Crystal & Method & Remark & Result \\
\hline
Cl atom transfer from adsorbed SiH₂Cl₂ to the Si-terminated (112) surface of tetragonal WSi₂, leaving SiH₂Cl* & r²SCAN+rVV10//rev-vdW-DF2 & the same calculation in rev-vdW-DF2 missed its lab check & activation energy from the adsorbed reactant 0.58 eV; transition-state energy referenced to the vapor-phase reactant 0.19 eV \\
CH₂CHCH* -> CHCHCH* + H* on δ-Ni₂Si(100) with Ni termination, in the b < a < c setting & RPBE//rev-vdW-DF2 & - & activation energy from the adsorbed reactant 0.66 eV \\
reaction Mo(NH2)(Cp)* → MoCp(NH)* + H* on Mo/N-terminated β-Mo2N(001) & RPBE//rev-vdW-DF2 & - & activation energy from the adsorbed reactant 0.98 eV \\
the reaction CHOH* → HCO* + H* on Si-terminated NbSi2(10-12) & rev-vdW-DF2 & this method missed its lab check; the surface itself rearranges & activation energy from the adsorbed reactant 0.47 eV \\
surface reaction Ti(CH₃)Cl(ad) → TiCl(ad) + CH₃(ad) on Si-terminated TiSi₂(021) (C49 phase, axis order a < c < b) & optB88-vdW//rev-vdW-DF2 & the same calculation in rev-vdW-DF2 missed its lab check; the barrier may be too low, as DFT didn't follow the whole path & activation energy from the adsorbed reactant 0.07 eV \\
the reaction Ta(CH2)(CH3)2Cl2* → Ta(CH3)2Cl2* + CH2* on N-terminated ε-TaN(10-11) & r²SCAN+rVV10//rev-vdW-DF2 & the same calculation in rev-vdW-DF2 missed its lab check & activation energy from the adsorbed reactant 0.65 eV \\
SiCl₂F₂* → SiCl₂F* + F* on Ni/Si-terminated NiSi(111) & RPBE//rev-vdW-DF2 & the saddle is mainly another motion than the bond's breaking; the reactant is unbound in this method, so this means little & activation energy from the adsorbed reactant 0.89 eV \\
MoO(CH₂CHCH₂)(ads) → Mo(CH₂CHCH₂)(ads) + O(ads) on the Mo(321) surface & RPBE//rev-vdW-DF2 & - & activation energy from the adsorbed reactant 0.65 eV \\
surface reaction Al(CH₃CH(CH₃)O)Cl(ads) → AlCl(ads) + CH₃CH(CH₃)O(ads) on Al-terminated γ-TiAl(110) & RPBE//rev-vdW-DF2 & - & activation energy from the adsorbed reactant 0.76 eV \\
CH₃CC(O)CCHCHC(ads) → CH₂CC(O)CCHCHC(ads) + H(ads) on the Ir(111) surface & optB88-vdW//rev-vdW-DF2 & the same calculation in rev-vdW-DF2 missed its lab check & activation energy from the adsorbed reactant 0.35 eV \\
reaction RuO(Cp)* → Ru(Cp)* + O* on Ru(0001) & optB88-vdW//rev-vdW-DF2 & the same calculation in rev-vdW-DF2 missed its lab check & activation energy from the adsorbed reactant 0.14 eV \\
reaction Al(N(CH3)2)(EtCp)* → Al(EtCp)* + N(CH3)2* on Al/Ir-terminated IrAl(110) & optB88-vdW//rev-vdW-DF2 & the same calculation in rev-vdW-DF2 missed its lab check; the barrier may be far too high, as the path may not begin at the reactant's lowest pose & activation energy from the adsorbed reactant 0.81 eV \\